formula  space group  system  functional  remark  result
aqueous cleavage of the B-N bond of B(NH2)(OH)-NHB(NH2)2 (a cluster model of boron nitride) by acid hydrolysis with H3O⁺  -  microsolvated by 3 extra waters, 1 mol/L etchant, associative route  ωB97M-V/SMD//B3LYP-D4  this method missed its lab check  IM3 adduct electronic energy (vs. free reactants) -129.1 kJ/mol; ΔE_elec of TS4 (B–N cleavage) vs. separated reactants -90.1 kJ/mol; electronic energy of the product complex relative to the isolated reactants -107.4 kJ/mol
graphite (0001)  -  one impact of a neutral 5 eV Ar atom, approach at 60° from perpendicular, extrapolated incoming path passing two first-layer C atoms at 1.38 and 1.31 Å, target temperature 0 K  r2SCAN molecular dynamics  the total energy wasn't well conserved; the error in the total energy is over a tenth of the energy lost; one trajectory, not a mean  kinetic energy of the retained atoms at the end of the 250 fs run 1.06 eV; ΔE_pot at end of run (250 fs) 0.03 eV; energy extracted by the damping forces emulating the rest of the solid over the whole 250 fs run 0.37 eV
gaseous AlMeBr  -  name: bromo(methyl)aluminium  ωB97M-V//ωB97X-D3(BJ)  -  adiabatic ionisation potential (AIP) 6.73 eV
interstitial H in amorphous In-Ga-Zn oxide (In:Ga:Zn = 1:3:6)  -  154-atom sample no. 7  r²SCAN  a learned potential made the glass; not checked against measurements  mean ΔE over all O sites (reference: most stable form found), charge +1 0.68 eV; standard deviation of the energy distribution over all O sites, +1 charge state 0.34 eV
Si(110) slab with one H adsorbed on each Si atom of the top layer  -  reaction Si-H* + SiHCl3 → Si-Cl* + SiH2Cl2, supercell area 1.25 nm², p_gas = 10 Pa  transition-state theory on r2SCAN+rVV10  this method missed its lab check on sticking probabilities  log10 of the net rate per site in s⁻¹ at 150 °C, ignoring competing reactions -20.1; log10 of the net rate per site in s⁻¹ at 250 °C, ignoring competing reactions -16.3; log10 of the net rate per site in s⁻¹ at 350 °C, ignoring competing reactions -13.6; log10 of the net rate per site in s⁻¹ at 450 °C, ignoring competing reactions -11.7
quartz (silicon(IV) oxide)  #154  C on the Si site  DD-RSH-CAM  -  nearest-neighbor C-O distance (charge state -2) 1.40 angstrom; displacement of C from the lattice site in charge state -2 0.11 angstrom
P replacing one S atom in isolated 1L puckered GeS  -  -  r2SCAN+rVV10  -  most stable charge state for E_F at midgap -1 e
hydrogen interstitial (H_i) in amorphous Ga-Zn oxide with Ga:Zn = 2:1  -  model 6 (168 atoms/cell)  HSE  a learned potential made the glass; the activation energy is too high, to judge by measurements  minimax barrier for long-range diffusion starting at the lowest-energy site, charge state +1 1.39 eV
trifluoroacetylacetone (enol) adsorbed on bare Mo(110)  -  coverage 0.89 per nm², intact  vdW-DF2  the same calculation in r2SCAN+rVV10 missed its lab check  E_slab+ads − E_slab − E_ads,free -1.79 eV
Σ5 (740)/(810)[001] asymmetric tilt grain boundary in fcc Al  -  -  LAK + Landauer transport  the same calculation in r2SCAN missed its lab check  resistance–area product (RA) 0.402 fΩ m²; mean reflection coefficient for electrons arriving from the (740) grain 34.5 %; mean reflection coefficient for electrons arriving from the (810) grain 37.5 %; conductance per area from the Landauer formula 0.8965 ×10¹⁵ S/m²
adsorbate-free Cu(111)  -  C atom (bonded to 3 H and C) of intact adsorbed MeCHO, surface concentration Γ = 1.14 nm⁻²  r2SCAN on r2SCAN+rVV10 geometries  -  Bader atomic charge q(C) in the electronic ground state 0.00 e
β-trisilicon tetranitride  -  complex formed by Mg on the Si site and O at an interstitial site, charge state -2  r²SCAN  such values missed their lab check  initial-state N 1s core-level binding energy shift relative to the pristine crystal for an atom 1.5 Å from the defect center 0.02 eV; initial-state contribution to the N 1s XPS binding-energy shift from the pristine crystal, averaged over 2 atoms 2.2 Å from the defect centre -2.80 eV; initial-state contribution to the Si 2p XPS binding-energy shift from the pristine crystal, averaged over 2 atoms 2.7 Å from the defect centre -0.97 eV; initial-state N 1s core-level binding energy shift relative to the pristine crystal for an atom 2.9 Å from the defect center -2.54 eV; initial-state contribution to the Si 2p XPS binding-energy shift from the pristine crystal, averaged over 2 atoms 3.0 Å from the defect centre -1.46 eV; initial-state contribution to the Si 2p XPS binding-energy shift from the pristine crystal, averaged over 2 atoms 3.1 Å from the defect centre -1.46 eV
RuAl(100) slab with one Ti atom substituted at the Ru site 4.3 Å below its Al-terminated surface  -  -  RPBE on rescaled rev-vdW-DF2 geometries  the same calculation in rev-vdW-DF2 missed its lab check on pure metals  E_sub (Ti replacing Ru, solid Ti and Ru as references) -0.09 eV
the reaction Ru(CH3C(O)CHC(CH2)O)* → Ru* + CH3C(O)CHC(CH2)O* on Ru(0001)  -  -  RPBE//rev-vdW-DF2  this method puts whole depositions too far uphill  ΔE_r (each adsorbed species calculated separately) 0.18 eV
AlN (aluminium nitride)  #186  As substituting for N at a prismatic stacking fault (PSF) on (11-20), R = 1/2[1-101], q = 0  r²SCAN  -  Bader charge of As at the site nearest the fault plane -2.29 e; d_min(As–X) at the site nearest the fault plane, X = any neighboring atom 2.228 angstrom; Bader charge on As in the bulk-like region far from the fault -2.31 e; d_NN(As) far from the fault 2.231 angstrom; relaxation volume far from the fault 17.8 Å³
4H-carborundum  #186  complex formed by Al on the Si site and a C monovacancy, 4H polytype, charge 0, spin 1/2, on the hexagonal site of C and the quasi-cubic site of Si, about Cs symmetry, nucleus: Si with 3 C at 1.87 to 1.88 Å, with the most spin  DD-PBE0 on HSE06 geometries  -  Voronoi atomic spin population ρ 0.374 electrons
bare TiN(100)  -  reaction phenol → C6H5O* + H* (by C-H scission, on the surface's metal atoms), 1.16 nm² cell  rev-vdW-DF2//r2SCAN+rVV10  not checked against measurements  E(adsorbed products) − E(separated reactants), with the surface annealed -0.04 eV
Zn substituting for Al at the Σ5 (210)[001] symmetric tilt grain boundary in L12 Al3Sc  -  substituting on the most open Al site, one solute atom per 1.12 nm²  r²SCAN  not checked against measurements  energy change on moving the solute from a substitutional site in bulk Al3Sc to the segregation site -0.28 eV
ordered Sc0.125Al0.875N  #8  B on the Al site, alloy with ordered site occupancy, 4b crystallographic site with 4 adjacent nitrogen atoms, 1.89 Å away on average  DD-RSH-CAM  this charge state isn't settled  nearest-neighbor B-N distance (charge state +2) 1.57 angstrom; displacement of B from the lattice site in charge state +2 0.29 angstrom; nearest-neighbor B-N distance (charge state +1) 1.50 angstrom; displacement of B from the lattice site in charge state +1 0.53 angstrom; nearest-neighbor B-N distance (charge state 0) 1.62 angstrom; displacement of B from the lattice site in charge state 0 0.05 angstrom
the gas-phase abstraction SiF4 + H → SiF3 + HF  -  -  transition-state theory with Eckart tunneling on PW6B95-D3(BJ)//ωB97X-D3(BJ)  -  log₁₀[k_∞(100 °C)/(cm³ molec⁻¹ s⁻¹)] -34.3; log₁₀[k_∞(200 °C)/(cm³ molec⁻¹ s⁻¹)] -29.1; log₁₀[k_∞(300 °C)/(cm³ molec⁻¹ s⁻¹)] -25.7; log₁₀[k_∞(400 °C)/(cm³ molec⁻¹ s⁻¹)] -23.2
adsorbed RhCl on Rh(111)  -  -  optB88-vdW//rev-vdW-DF2  the same calculation in rev-vdW-DF2 missed its lab check  formation energy with Rh(s), HCl(g) and H2(g) as reference states 0.12 eV
outward diffusion of N at the Si-terminated hexagonal MoSi2(10-11) surface  -  nitrogen at 1.4 atoms/nm², resurfacing from the most favorable site at most 2.15 Å deep to the most favorable surface site  rev-vdW-DF2  not checked against measurements  overall activation barrier E_a (not ZPE-corrected) 0.17 eV; ΔZPE‡ -0.03 eV; pre-exp. factor (300 °C) 7.7e+12 s⁻¹
gas-phase reaction SiCl(CH3)3 + Si(O)(OSiH3)3 → SiCl(CH2)(CH3)2 + Si(OH)(OSiH3)3  -  second reactant: a molecular model of a non-bridging oxygen, which is an Si-O radical; surface modeled: silica  transition-state theory with Eckart tunneling on ωB97M-V//ωB97X-D3(BJ)  not checked against measurements; overstated, as the saddle lies below the reactants  log₁₀[k_∞(100 °C)/(cm³ molec⁻¹ s⁻¹)] -15.1; log₁₀[k_∞(200 °C)/(cm³ molec⁻¹ s⁻¹)] -15.5; log₁₀[k_∞(300 °C)/(cm³ molec⁻¹ s⁻¹)] -15.7; log₁₀[k_∞(400 °C)/(cm³ molec⁻¹ s⁻¹)] -15.8
clean Ag(100) surface after uptake of 18.1 Br atoms/nm²  -  reaction Br(g) → Br(surface), 1.33 nm^2 surface supercell  RPBE//r2SCAN+rVV10  r2SCAN+rVV10 missed its lab check; a rebuilt layer, which a real surface needn't reach  mean ΔE_rxn from zero up to this coverage -1.95 eV
amorphous In-Ga-Zn oxide (In:Ga:Zn = 5:1:3)  -  O atom (bonded to 3 In and 1 Zn at 2.07 to 2.21 Å), defect-free, quenched sample 2  r²SCAN  such values missed their lab check; a learned potential made the glass  ¹⁷O C_Q -2.65 MHz; electric-field-gradient (EFG) asymmetry η 0.29
isolated neutral P–W atom pair  -  lowest-energy state found, with respect to the isolated atoms  scalar-relativistic CCSD(T)  not checked against measurements; lacks spin-orbit coupling, which matters here; less sure, as one determinant describes the pair poorly  potential energy of interaction with the atoms 1.1 Å apart 76.93 eV
gas-phase reaction Si(NHtBu)4 → Si(NHtBu)3 + NHtBu  -  -  a collision-limit estimate on r2SCAN-D4//PBE0-D3(BJ)  not checked against measurements  common logarithm of an upper bound on the high-pressure-limit rate constant in s⁻¹ at 200 °C -22.2; common logarithm of an upper bound on the high-pressure-limit rate constant in s⁻¹ at 300 °C -14.6; common logarithm of an upper bound on the high-pressure-limit rate constant in s⁻¹ at 400 °C -9.3
a-C:H with 36 at.% H (modeled as C96H54)  -  one CO2 molecule, at the minimum-energy site of one simulation cell, centre 2.69 Å from the closest atom of the guest-free glass, closest contact O···H = 2.46 Å  r2SCAN on r2SCAN+rVV10 geometries  not checked against measurements; the glass is a bond-switching model; for the intact gas, which may also react with the glass  dissolution energy (referenced to the free gas, negative if favorable) -0.13 eV
amorphous InGaZnO4 with 6.9 OH per nm²  -  tetrakis(dimethylamido)hafnium adsorbed, 1.16 nm² cell  r2SCAN+rVV10  not checked against measurements; a lower, reacted state exists; one patch of a glass that a learned potential made; the slab has a lower form  molecular adsorption energy (negative if bound) -2.80 eV
zero-bias MIM junction of FE Hf0.5Zr0.5O2(001) (Pca2_1) with Nb(110) on both sides  -  t_FE = 8 cation layers, cation-ordered, Nb (bcc) strained to the FE, abrupt interfaces, single domain, P referenced to Fm-3m fluorite  TASK on r2SCAN+rVV10 geometries  the same calculation in r2SCAN+rVV10 missed its lab check; includes any change in the interface's bonding  switching-induced shift of the electron injection barrier (P away from minus toward the electrode) 0.27 eV
GaN (gallium mononitride)  -  Y on the Ga site, charge state 0  r²SCAN  such values missed their lab check  average initial-state N 1s core-level shift (CLS, binding-energy scale) from pristine bulk for 3 atoms in the shell 2.2 Å from the defect center, lower in value of the shell's 2 environments -0.66 eV; initial-state N 1s core-level binding energy shift relative to the pristine crystal for an atom 2.2 Å from the defect center (higher value of 2 inequivalent site types at that distance) -0.56 eV; initial-state N 1s core-level binding energy shift relative to the pristine crystal for an atom 3.1 Å from the defect center 0.24 eV; initial-state contribution to the N 1s XPS binding-energy shift from the pristine crystal, averaged over 2 atoms 3.7 Å from the defect centre 0.09 eV
rhombohedral diantimony tritelluride  #166  Si on the Sb site  r2SCAN+rVV10 with HSE06 band edges + a hydrogenic model with r2SCAN's band mass  an unsure finite-size correction; spin-orbit coupling matters here, and is left out; this method missed its lab check  (0/−) thermodynamic transition level above the valence band edge 0.00 eV; (0/−) thermodynamic transition level below the conduction band edge 0.43 eV